Rb₁₃LiAg₇Tb₇Cl₄₂ (R3, no. 146) by r2SCAN+rVV10 -> heat of formation -2.16 eV atom⁻¹
Gd3ErTi4O14 (R-3m) by DFT-r2SCAN -> bulk modulus B0 204 GPa